With PBEsol, we obtain for MnAg2 in C2/m (+1.5% biaxial strain in the (010) plane) a density of states within about 0.2 eV of the Fermi level of 0.583 states/eV per atom, a largest spin moment on one atom of 3.780 μB, an energy relative to the unstrained cell of 1.572 meV/atom and a mean in-plane stress, positive in tension of 0.923 GPa.
Calculations on Cu$_{3}$Ag$_{2}$Sn intermetallic in Amm2 (+2.4% uniaxial strain parallel to [100]) with WC yield a density of states within about 0.2 eV of the Fermi level of 0.290 states/eV per atom.
Calculations on hafnium vanadium antimonide (HfVSb) in I4/mmm with WC yield a density of states within about 0.2 eV of the Fermi level of 0.572 states/eV per atom.
Calculations on mercury zinc telluride (Hg$_{2}$ZnTe$_{3}$) in P$\bar{3}$m1 with HISS (remark: doubtful) yield a density of states within about 0.2 eV of the Fermi level of 0.442 states/eV per atom.
With PBEsol, we obtain for TaMoCo$_{4}$Al$_{2}$ intermetallic in P4/mmm (under biaxial strain of -0.75% in the (001) plane) a density of states within about 0.2 eV of the Fermi level of 0.762 states/eV per atom, a spin polarisation near the Fermi level of -19.83 %, a largest spin moment on one atom of 0.982 μB, an energy relative to the unstrained cell of 1.008 meV/atom and a mean in-plane stress, positive in tension of -1.435 GPa.
With AM05, we obtain for MnMo$_{3}$Ga$_{4}$ intermetallic in P4/mmm (remark: not the ground state) a density of states within about 0.2 eV of the Fermi level of 0.838 states/eV per atom, a spin polarisation near the Fermi level of -4.44 % and a largest spin moment on one atom of 2.922 μB.
Calculations on AuCu I (under biaxial strain of -3% in the (100) plane) with rev-vdW-DF2 yield a density of states within about 0.2 eV of the Fermi level of 0.274 states/eV per atom, a mean Fermi velocity of 11.52 10⁵ m/s and a mean in-plane stress, positive in tension of -1.678 GPa.
With MS-PBEl, we obtain for ZrMo$_{2}$SiC$_{4}$ in P3m1 a density of states within about 0.2 eV of the Fermi level of 0.315 states/eV per atom.
With PBEsol, we obtain for cubic K$_{2}$IrBr$_{6}$ a density of states within about 0.2 eV of the Fermi level of 0.817 states/eV per atom, a shear modulus (Hill average) of 5.21 GPa, a Young's modulus (Hill average) of 14.17 GPa, an elastic constant C11 of 19.17 GPa, an elastic constant C12 of 15.68 GPa and an elastic constant C44 of 10.39 GPa.
Calculations on SnZrSe$_{2}$Te$_{2}$ in Cm (-3.6% (100) biaxial strain, out-of-plane dimension fixed) with LDA yield a density of states within about 0.2 eV of the Fermi level of 0.271 states/eV per atom.
With rSCAN, we obtain for fluorite-type PtSn2 in Fm-3m a density of states within about 0.2 eV of the Fermi level of 0.318 states/eV per atom and a mean Fermi velocity of 9.358 10⁵ m/s.
With r²SCAN, we obtain for PtAu$_{5}$ intermetallic in C2/m a density of states within about 0.2 eV of the Fermi level of 0.304 states/eV per atom.
With rev-vdW-DF2, we obtain for Ge$_{3}$S$_{2}$Te$_{4}$ in P3m1 (under biaxial strain of -0.5% in the (0001) plane) a density of states within about 0.2 eV of the Fermi level of 0.730 states/eV per atom, an energy relative to the unstrained cell of 0.441 meV/atom and a mean in-plane stress, positive in tension of -0.538 GPa.
Calculations on LaSn in Cmcm with optB86b-vdW yield a density of states within about 0.2 eV of the Fermi level of 0.836 states/eV per atom and a mean Fermi velocity of 3.217 10⁵ m/s.
Calculations on CaGd2Zn6 in P6/mmm with LDA+U+SOC yield a density of states within about 0.2 eV of the Fermi level of 0.764 states/eV per atom, a largest spin moment on one atom of 6.945 μB and a largest orbital moment on one atom, in size of 0.003 μB.
With PBEsol, we obtain for Au$_{2}$In$_{4}$Sn intermetallic in I4mm a density of states within about 0.2 eV of the Fermi level of 0.424 states/eV per atom.
With vdW-DF, we obtain for SnPt$_{2}$S$_{2}$Se$_{4}$ in P3m1 a density of states within about 0.2 eV of the Fermi level of 0.091 states/eV per atom.
With PBEsol, we obtain for Sr3PtIn3Sn2 in P-62m (+0.5% uniaxial strain along [0001]) a density of states within about 0.2 eV of the Fermi level of 0.380 states/eV per atom, an energy relative to the unstrained cell of 0.162 meV/atom and a uniaxial stress, positive in tension of 0.376 GPa.
With HISS, we obtain for Ti2CoPd2Si4 in P-3m1 (+1.6% uniaxial strain along [11-20]) a density of states within about 0.2 eV of the Fermi level of 0.412 states/eV per atom, an energy relative to the unstrained cell of 1.389 meV/atom and a uniaxial stress, positive in tension of 1.937 GPa.
With r²SCAN, we obtain for indium bismuth sulfide (In$_{4}$BiS$_{3}$) in I4/mmm (P = 6 GPa) a density of states within about 0.2 eV of the Fermi level of 0.329 states/eV per atom.
Calculations on BaLa$_{2}$Cu intermetallic in R$\bar{3}$m with PBEsol yield a density of states within about 0.2 eV of the Fermi level of 1.483 states/eV per atom, a mean Fermi velocity of 2.083 10⁵ m/s, a shear modulus (Hill average) of 4.96 GPa, a Young's modulus (Hill average) of 13.64 GPa, an elastic constant C11 of 25.50 GPa and an elastic constant C12 of 12.00 GPa.
Calculations on molybdenum tin platinum sulfide (MoSnPtS$_{6}$) in P3m1 with LDA yield a density of states within about 0.2 eV of the Fermi level of 0.189 states/eV per atom.
Calculations on palladium platinum germanide (PdPtGe) in P6$_{3}$mc (+2.4% (0001) biaxial strain, out-of-plane dimension fixed) with PBEsol yield a density of states within about 0.2 eV of the Fermi level of 0.374 states/eV per atom, an energy relative to the unstrained cell of 22.80 meV/atom and a mean in-plane stress, positive in tension of 9.390 GPa.
With HSE06, we obtain for Ni$_{3}$AgCuGa$_{3}$ intermetallic in Pmm2 a density of states within about 0.2 eV of the Fermi level of 0.268 states/eV per atom.
Calculations on BaVO2H in P4/mmm with AM05 yield a density of states within about 0.2 eV of the Fermi level of 0.382 states/eV per atom, a spin polarisation near the Fermi level of 60.43 %, a shear modulus (Hill average) of 84.60 GPa, a Young's modulus (Hill average) of 206.8 GPa, an elastic constant C11 of 265.8 GPa and an elastic constant C12 of 96.90 GPa.
Calculations on CoMn intermetallic in P3m1 (under biaxial strain of -1.2% in the (10$\bar{1}$0) plane) with LDA yield a density of states within about 0.2 eV of the Fermi level of 1.588 states/eV per atom, a mean Fermi velocity of 2.210 10⁵ m/s, a spin polarisation near the Fermi level of -2.64 % and a largest spin moment on one atom of 0.673 μB.
Calculations on TiNbPd$_{8}$ intermetallic in P4/m (P = 4 GPa) with HSE06 yield a density of states within about 0.2 eV of the Fermi level of 0.612 states/eV per atom.
With LDA, we obtain for titanium indium nitride (Ti$_{2}$InN) in R3m a density of states within about 0.2 eV of the Fermi level of 0.587 states/eV per atom and a mean Fermi velocity of 2.555 10⁵ m/s.
Calculations on FeCo$_{4}$Pt intermetallic in P6/mmm (sheared by +1.5% between the [0001] and [11$\bar{2}$0] axes) with r2SCAN+rVV10 (remark: doubtful: the average over energy may be far from the value at the Fermi level itself, and can even change the other way) yield a density of states within about 0.2 eV of the Fermi level of 0.699 states/eV per atom.
Calculations on NiCo$_{2}$CuSn$_{4}$ intermetallic in C2/m with PBEsol yield a density of states within about 0.2 eV of the Fermi level of 0.618 states/eV per atom, a shear modulus (Hill average) of 51.82 GPa, a Young's modulus (Hill average) of 136.6 GPa, a Poisson's ratio (Hill average) of 0.318, a longitudinal speed of sound in a polycrystal of 4.704 km/s and a transverse speed of sound in a polycrystal of 2.431 km/s.
With rev-vdW-DF2, we obtain for 3R-TaSe$_{2}$ a density of states within about 0.2 eV of the Fermi level of 0.814 states/eV per atom and a mean Fermi velocity of 2.596 10⁵ m/s.
Calculations on CsNaMgPb in Ama2 with r²SCAN (remark: doubtful: the average over energy may be far from the value at the Fermi level itself, and can even change the other way) yield a density of states within about 0.2 eV of the Fermi level of 0.293 states/eV per atom.